Computed values

When Hf3Pt2Au [P4/mmm] is calculated with PBEsol, the ΔEf is -0.79 eV per atom.